DFT results

Formula; Symmetry; Theory; Mean interatomic distance between scandium and its 16 nearest neighbouring atoms [angstrom]
Cu4UScSi4; Imma; DFT-PBEsol; 3.055